Computed values

TASK gives a near-interface As vacancy at Al₂O₃ on As-terminated GaAs(001) (6.5 Å into the GaAs from interface 1, the upper As-terminated (001) face of GaAs against Al2O3, at a site bonded to 4 Ga) (remark: one site in one model; the defect moves or rebonds away from this site; not converged with the cell's size; the same calculation in HSE06 missed its lab check) a trap energy ET − EV for the -1/-3 transition, with respect to the GaAs valence band of 0.58 eV.